Q: What does transition-state theory on rev-vdW-DF2//r²SCAN+rVV10 give for the reaction Mo(C6H6)2 → C12H11Mo* + H* (by C-H scission) at a full inhibitor layer of butanethiol (bound by BuSH → C4H9S* + ½ H2; 6.1 per nm²), less one molecule per cell, on clean W(110) (1.48 nm² cell, gas at 10 Pa) (remark: not checked against measurements; from a constrained structure, not a true saddle; the inhibitors move aside, over an unknown barrier; the reference layer relaxed to a lower form; the top may be a constrained point on the way into the layer; with estimated vibrations)?
A: The common logarithm of the forward reaction rate coefficient (per second, from the adsorbed state) at 250 °C is -3.6 and the base-10 logarithm of the reverse rate coefficient in s⁻¹ at 250 °C is 8.4.

Task: estimate the transition-state theory on optB88-vdW//r²SCAN+rVV10 result for the reaction Hf(OtBu)4 → C16H35HfO4* + H* (by C-H scission, with the H going to the surface's N; Hf(OtBu)4 = tetrakis(tert-butoxo)hafnium) on clean TiN(100) (1.78 nm² cell, gas at 10 Pa) (remark: r2SCAN+rVV10 missed its lab check on sticking probabilities).
Answer: common logarithm of the forward reaction rate coefficient (per second, from the adsorbed state) at 250 °C 0.4

Q: What does transition-state theory on optB88-vdW//r²SCAN+rVV10 give for the reaction O-H* + HfCl4 → O-HfCl3* + HCl at a full inhibitor layer of butanethiol (bound by BuSH + NH2* → C4H9S* + NH3; 3.8 per nm²) on monoclinic HfO2(001) (aminated, bridging NH2: 3.8 nm⁻², bridging OH: 3.8 nm⁻²) (1.06 nm² cell, gas at 10 Pa) (remark: not checked against measurements; from a constrained structure, not a true saddle; the slab has a lower form; the top is only an upper limit; the top may be a constrained point on the way into the layer; with estimated vibrations)?
A: The common logarithm of the forward reaction rate coefficient (per second, from the adsorbed state) at 250 °C is 5.7 and the log10 of the fraction of impinging molecules that react at 250 °C is -7.5.

Q: What does transition-state theory on rev-vdW-DF2//r²SCAN+rVV10 give for the reaction Hf(NMe2)4 → C8H23HfN4* + H* (by C-H scission; Hf(NMe2)4 = tetrakis(dimethylamido)hafnium) at a full inhibitor layer of p-toluidine (bound by toluidine → C7H8N* + ½ H2; 1.9 per nm²) on clean Ru(0001) (1.57 nm² cell, gas at 10 Pa) (remark: not checked against measurements; an unconfirmed saddle; with estimated vibrations)?
A: The common logarithm of the forward reaction rate coefficient (per second, from the adsorbed state) at 250 °C is -4.0.

Task: estimate the transition-state theory on HSE06-D3(BJ)//r²SCAN+rVV10 result for the reaction Ru(C6H6)(chd·H)* + H2 → RuH(C6H6)* + chd·H2 on amorphous MoO3 with 4.1 OH per nm² (a model of molybdenum's native oxide), carrying the product of O-H* + Ru(C6H6)(chd) → O-Ru(C6H6)(chd·H)* (1.46 nm² cell, gas at 10 Pa) (remark: not checked against measurements; a lower path may exist; one patch of a glass that a learned potential made; the precursor's own reaction is doubtful; with estimated vibrations).
Answer: common logarithm of the forward reaction rate coefficient (per second, from the adsorbed state) at 250 °C -3.7

Q: What does transition-state theory on optB88-vdW//r²SCAN+rVV10 give for the reaction HfCl4 → HfCl3* + Cl* at a full inhibitor layer of aniline (bound by aniline → C6H6N* + H*; 2.7 per nm²) on pristine amorphous Al2O3 (1.11 nm² cell, gas at 10 Pa) (remark: not checked against measurements; one patch of a glass that a learned potential made; with estimated vibrations)?
A: The common logarithm of the forward reaction rate coefficient (per second, from the adsorbed state) at 250 °C is -6.7.

Q: What does transition-state theory on rev-vdW-DF2//r²SCAN+rVV10 give for the reaction MoO2Cl2 → MoO2Cl* + Cl* at a full inhibitor layer of 3-hexyne (bound by hexyne + H* → C6H11*; 2.8 per nm²), less one molecule per cell, on native oxide of Co metal (wurtzite CoO(0001) model, 5.7 bridging OH groups per nm²) (1.40 nm² cell, gas at 10 Pa) (remark: not checked against measurements; a lower path may exist; a surface atom is drawn up, over an unknown barrier; from a constrained structure, not a true saddle; the rate leaves out the wait in a deeper state, so may be far too fast; the reference layer relaxed to a lower form; the top may be a constrained point on the way into the layer; this method nearly closes the oxide's gap; with estimated vibrations)?
A: The common logarithm of the forward reaction rate coefficient (per second, from the adsorbed state) at 400 °C is -0.6.

Task: estimate the transition-state theory on rev-vdW-DF2//r²SCAN+rVV10 result for the reaction Co(CO)2* + H2 → CoH(CO)2* + H* (with that H on an atom that held the fragment) on amorphous SiO2 carrying chemisorbed O-Co(CO)2* (from CoCp(CO)2 + O-H*, CpH eliminated), 4.1 OH per nm² (1.45 nm² cell, gas at 10 Pa) (remark: not checked against measurements; a higher saddle may lie on the way; a lower path may exist; one patch of a glass that a learned potential made; other bonds change too; the precursor's own reaction is doubtful; the slab has a lower form; with estimated vibrations).
Answer: common logarithm of the forward reaction rate coefficient (per second, from the adsorbed state) at 250 °C 4.2

Task: estimate the transition-state theory on rev-vdW-DF2//r²SCAN+rVV10 result for the reaction HfCl4 → HfCl3* + Cl* at a full inhibitor layer of (dimethylamino)trimethylsilane (bound by SiMe3(NMe2) + H* → SiC3H9* + C2H7N; 2.8 per nm²), less one molecule per cell, on hydroxylated wurtzite ZnO(0001) (5.6 bridging OH/nm²) (1.44 nm² cell, gas at 10 Pa) (remark: not checked against measurements; the polar slab has an unscreened field; with estimated vibrations).
Answer: common logarithm of the forward reaction rate coefficient (per second, from the adsorbed state) at 250 °C 7.6

Task: estimate the transition-state theory on optB88-vdW//r²SCAN+rVV10 result for the reaction Ru(chd)(CO)3 → Ru(CO)3* + chd* (Ru(chd)(CO)3 = tricarbonyl(1,3-cyclohexadiene)ruthenium) on bare Co(0001) (0.84 nm² cell, gas at 10 Pa) (remark: r2SCAN+rVV10 missed its lab check on sticking probabilities; from a constrained structure, not a true saddle; with estimated vibrations).
Answer: common logarithm of the forward reaction rate coefficient (per second, from the adsorbed state) at 250 °C 4.6

Q: What does transition-state theory on optB88-vdW//r²SCAN+rVV10 give for the reaction Ru(acac)2(CO)2 → Ru(acac)2(CO)* + CO (Ru(acac)2(CO)2 = bis(acetylacetonato)dicarbonylruthenium) on hydroxylated m-ZrO2(-111) slab carrying 4.5 bridging OH per nm² (1.33 nm² cell, gas at 10 Pa) (remark: r2SCAN+rVV10 missed its lab check on sticking probabilities; crowded by its periodic images; includes a rearrangement of the surface; the adsorbed molecule has a nearly broken bond; with estimated vibrations)?
A: The common logarithm of the forward reaction rate coefficient (per second, from the adsorbed state) at 250 °C is -11.5.

Q: What does transition-state theory on optB88-vdW//r²SCAN+rVV10 give for the reaction O-H* + Ru(C6H6)(chd) → O-Ru(chd)(C6H6·H)* (Ru(C6H6)(chd) = (benzene)(1,3-cyclohexadiene)ruthenium) on β-Si3N4(0001) with 6.0 OH and 6.0 NH per nm² (1.50 nm² cell, gas at 10 Pa) (remark: r2SCAN+rVV10 missed its lab check on sticking probabilities; a lower path may exist; the slab has a lower form; with estimated vibrations)?
A: The common logarithm of the forward reaction rate coefficient (per second, from the adsorbed state) at 250 °C is -1.1.

Q: What does transition-state theory on optB88-vdW//r²SCAN+rVV10 give for the reaction Ru(PhEt)(Et-chd) → RuC8H12* + C8H10* (Ru(PhEt)(Et-chd) = (1-ethyl-1,4-cyclohexadiene)(ethylbenzene)ruthenium) on clean Cu(111) (1.48 nm² cell, gas at 10 Pa) (remark: r2SCAN+rVV10 missed its lab check on sticking probabilities; an approximate top, which may be no true saddle; with estimated vibrations)?
A: The common logarithm of the forward reaction rate coefficient (per second, from the adsorbed state) at 250 °C is 5.3.

Q: What does transition-state theory on optB88-vdW//r²SCAN+rVV10 give for the reaction [C4H9S]* + MoCl5 → Cl* + [C4H9S]MoCl4 at a full inhibitor layer of butanethiol (bound by BuSH + NH2* → C4H9S* + NH3; 3.4 per nm²), less one molecule per cell, on NH2- and H-passivated Si(100)-(2×1) with one of each on every dimer and the NH2 groups lined up on a single side of the row (1.18 nm² cell, gas at 10 Pa) (remark: not checked against measurements; an unconfirmed saddle; with estimated vibrations)?
A: The common logarithm of the forward reaction rate coefficient (per second, from the adsorbed state) at 400 °C is 5.4.

Task: estimate the transition-state theory on HSE06-D3(BJ)//r²SCAN+rVV10 result for the reaction Ru(chd)(CO)2* + H2 → Ru(chd)(CO)(H2)* + CO on amorphous Ta2O5 at an OH density of 4.7 per nm² with adsorbed Ru(chd)(CO)2*, formed by loss of CO from Ru(chd)(CO)3 (1.27 nm² cell, gas at 10 Pa) (remark: not checked against measurements; one patch of a glass that a learned potential made; the ligand could probably leave far faster unaided; the precursor's own reaction is doubtful; the slab has a lower form; with estimated vibrations).
Answer: common logarithm of the forward reaction rate coefficient (per second, from the adsorbed state) at 250 °C -4.6

Q: What does transition-state theory on rev-vdW-DF2//r²SCAN+rVV10 give for the reaction RuCpEt(CO)2 → RuC9H10O2* (in which its C bonds to the surface's N; RuCpEt(CO)2 = dicarbonyl(cyclopentadienyl)(ethyl)ruthenium) on bare cubic TaN(100), distorted (1.54 nm² cell, gas at 10 Pa) (remark: this method missed its lab check on sticking probabilities; a structure isn't fully relaxed; its electronic state is in doubt; the ideal slab's distortion is peculiar to this cell; with estimated vibrations)?
A: The common logarithm of the forward reaction rate coefficient (per second, from the adsorbed state) at 250 °C is 4.0.